{"formula": "B1 magnesium oxide", "case": "B replacing Mg, charge +1, C3v symmetry, local vibrational mode: the 3rd highest of 3", "xc": "r2SCAN", "share of the mode's kinetic energy (on the defect's B)": 0.55, "share of the mode's kinetic energy (on an O 1.41 Å from the defect's B, the highest in share of 3 such)": 0.09, "share of the mode's kinetic energy (on an O 1.41 Å from the defect's B, the 2nd highest in share of 3 such)": 0.08, "share of the mode's kinetic energy (on an O 1.41 Å from the defect's B, the 3rd highest in share of 3 such)": 0.08, "angle of the motion from a ⟨111⟩ direction (for the defect's B) [degrees]": 0}
{"formula": "aqueous reaction Si(NH2)F2-NHSiH3 + H2F3⁻ (Si–N scission, SiN_x cluster model)", "case": "with 3 extra explicit water molecules and 1 M etchant, via an associative route", "xc": "PBE0-D3(BJ)/SMD//B3LYP-D4", "remark": "this method missed its lab check", "Gibbs energy of the third intermediate relative to the separated reactants (adduct, 25 °C) [kJ/mol]": -24.2, "Gibbs energy of the fourth transition state relative to the separated reactants (3 H transfers, 25 °C) [kJ/mol]": -15.5, "Gibbs energy of the fourth intermediate relative to the separated reactants (adduct, 25 °C) [kJ/mol]": -63.2, "Gibbs energy of the fifth transition state relative to the separated reactants (Si-N breaks, 25 °C) [kJ/mol]": -39.6, "Gibbs energy of the product complex relative to the separated reactants (25 °C) [kJ/mol]": -84.1}
{"formula": "initially bare monoclinic ZrO2(-111), after adsorbing 10.5 HBr per nm²", "case": "reaction HBr(g) → HBr(surface, split or whole), 1.33 nm² cell", "xc": "RPA@PBEsol//r2SCAN+rVV10", "remark": "not checked against measurements; a rebuilt layer, which a real surface needn't reach", "mean reaction energy (from zero up to this coverage) [eV]": -0.81}
{"formula": "amorphous In-Ga-O with In:Ga = 3:1", "case": "In atom (with a share of the trapped electrons; neighbours O at 2.11, 2.15 and 2.17 Å; nearest metal In at 2.71 Å; 2.01 Å from the defect) at an O vacancy with one H 3.7 Å away (charge -1; as H on metal; the missing O was bonded to 2 In and 1 Ga; the metals nearest to the vacant site are In at 2.0 Å, In at 2.0 Å, In at 3.4 Å, In at 3.4 Å and In at 3.5 Å)", "xc": "HSE06 on r2SCAN geometries", "remark": "such values missed their lab check, which had only other elements; a learned potential made the glass; metals trap two of the electrons, and in HSE06 such forms are almost never as stable as charge +1", "quadrupole coupling C_Q of ¹¹⁵In [MHz]": -498, "field-gradient asymmetry η": 0.05}
{"formula": "2H-MoTe2 (P63/mmc) substitutionally doped with bromine to 5.4×10²⁰ cm⁻³ (2.08% of the tellurium sites)", "case": "bulk van der Waals crystal, ordered neutral dopants, lattice fixed at undoped-host r2SCAN+rVV10 values, m (Cs) site, without spin-orbit coupling", "xc": "LAK on r2SCAN+rVV10 geometries", "remark": "not checked against measurements; another form is close in energy, and other methods may prefer it; other states lie between the host-like edges", "computed gap between the doped cell's filled and empty bands (at the sampled k-points) [eV]": 0.347}
{"formula": "dissociation of adsorbed HCHO into CH2* and O* on Ru(0001) bearing 1.3 hexafluoroacetylacetonate per nm²", "case": "1.59 nm² cell, hfac: hexafluoroacetylacetonate", "xc": "RPBE//rev-vdW-DF2", "remark": "not checked against measurements", "reaction energy (each species adsorbed separately) [eV]": -1.16}
{"formula": "amorphous Ga-Zn-O with Ga:Zn = 1:2", "case": "Ga atom (bonded to 5 O; 3.47 Å from the defect) at an O vacancy (charge +2; the missing O was bonded to 4 Zn; nearest metals Zn at 2.4 Å, Zn at 2.5 Å, Zn at 2.7 Å, Zn at 2.8 Å and Zn at 3.2 Å)", "xc": "r2SCAN", "remark": "such values missed their lab check; a learned potential made the glass; the sign means little, as η is near 1", "quadrupole coupling C_Q of ⁷¹Ga [MHz]": 18.4, "field-gradient asymmetry η": 0.94}
{"formula": "Si at the Σ13 (510)[001] symmetric tilt grain boundary in bcc W", "case": "one solute atom per 0.77 nm²", "xc": "RPBE", "remark": "only its sign in r2SCAN was checked against measurements", "Rice-Wang change in the work of separation per solute atom (negative if embrittling) (solute at its most stable site on either fracture surface) [eV]": -0.85}